ZB GaAs, B(Ga)–V(Ga) complex, charge 0, spin 3/2, about Cs symmetry, nucleus: Ga with 4 As at 2.44 to 2.49 Å, 2.49 Å from the atom with the most spin, mean of 2 alike; PBEsol on HSE06 geometries (remark: the ground state is unsure; not a gapped ground state in this method); net spin on the atom (in its Voronoi cell): 0.018 electrons
BN (space group F-43m), Mg on B's site next to a vacancy of N, in its lowest form at each charge; HSE06 (remark: not checked against measurements); transition level above valence band (+1/0): 0.99 eV; pressure coefficient of the transition level's height above the valence band (+1/0): -12 meV/GPa; pressure coefficient of the transition level's depth below the conduction band (+1/0): 15 meV/GPa
CH₂* on cod-precovered Ru(0001) (1.3 cod/nm²), 1.59 nm² cell, cod: 1,5-cyclooctadiene; r2SCAN+rVV10//rev-vdW-DF2 (remark: the same calculation in rev-vdW-DF2 missed its lab check on clean surfaces; the clean surface's cell may differ in width); change in adsorption energy from the clean surface (positive if weaker): 0.09 eV
gas-phase reaction NbCl5(NH3) → NbCl5 + NH3; PBE0-D3(BJ) (remark: not checked against measurements); reaction entropy at 298 K and 1 bar: 133 J/(mol K)
amorphous Si2N2O, reaction Si-O + H2S → Si-SH + H-O of one molecule with one Si-O bond, at one 1.63 Å bond picked for a low transition state and for a low product, with the attacked Si bonded to 3 O and 1 N, and the leaving O to 2 Si at an angle of 120° to the bond, with the molecule beside it, before it reacts; r2SCAN+rVV10 (remark: a learned potential made the glass); Bader charge of the attacked Si: 3.13 e; Bader charge of the leaving O: -1.65 e; Bader charge of the molecule's S: -0.12 e; Bader charge of the transferred H: 0.06 e
alpha-quartz SiO₂, point defect Cd(Si), charge +2, spin 2, about C2 symmetry, nucleus: Si with 4 O at 1.60 to 1.63 Å, 3.44 Å from the atom with the most spin, mean of 2 alike; HSE06 (remark: a lower, rearranged state exists; the ground state is unsure); net spin on the atom (in its Voronoi cell): -0.001 electrons; net p spin on the atom (in its PAW sphere): -0.001 electrons; net d spin on the atom (in its PAW sphere): 0.001 electrons
a free-standing (100) film of 8 cation layers cut from tetragonal (P42/nmc) Hf0.5Zr0.5O2, indexed on a 3.6 × 3.6 × 5.2 Å cell, Hf and Zr in alternate planes, with 3 HCl taken up on each face per 37 Å² cell; LDA on r2SCAN+rVV10 geometries (remark: not checked against measurements); surface energy (mean of both faces, relative to the crystal and free HCl at 0 K): -0.7 J/m2; energy relative to the bulk monoclinic (P21/c) phase and free HCl at 0 K: -115.3 meV per cation; energy of the crystal that it was cut from relative to the bulk monoclinic (P21/c) phase: 84.5 meV per cation
glassy SiO_x at x = 1.75 (Si₄₀O₇₀ structural model), one triplet O2 molecule, at the minimum-energy site of one simulation cell, centre 3.24 Å from the closest atom of the guest-free glass, closest contact O···O = 3.17 Å; r2SCAN on r2SCAN+rVV10 geometries (remark: not checked against measurements; the glass is a bond-switching model; the search can miss sites where the gas takes an electron or reacts); solution energy (from the free gas, negative if bound): -0.12 eV